Formula	Symmetry	Case	Functional	Remark	Density of electronic states g(E) within roughly 0.2 eV on either side of the Fermi level [states/eV per atom]
Cd4SnS3Te2	No. 160	-	DFT (r2SCAN)	-	0.155
Au2In	-	(101) film, about 9 Å thick	MS-PBEl	doubtful	0.359
RhAuCu2	No. 123	(110)-oriented surface, d_slab = 5.8 Å	DFT (r2SCAN)	-	1.092
ZrTi2V2N5	I4/mmm	(110) surface, 8.5 Å film	r2SCAN+SOC	-	0.535
Ti2NbPd8	No. 12	(100)-oriented surface, d_slab = 13.2 Å	DFT (r2SCAN)	-	0.663
BaMgZnGa2	I-4m2	(100) surface, 4.5 Å film	DFT (r2SCAN)	-	0.461
TiPtGa	No. 194	(11-20)-oriented surface, d_slab = 8.7 Å	HSEsol	-	0.428
Sc2VC2	No. 15	-	AM05	-	0.575
WRu3Al2	P4/mmm	(110) surface, 8.5 Å film	hybrid DFT (HSE06)	-	0.421
BaCa	No. 129	(100)-oriented surface, d_slab = 7.0 Å	r2SCAN+SOC	-	1.399
Sr3Pd2Sn3	No. 12	(010)-oriented surface, d_slab = 9.3 Å	HSE12s	-	0.558
YZrCu2Ga2	No. 187	(11-20)-oriented surface, d_slab = 6.4 Å	DFT (PBEsol)	-	0.980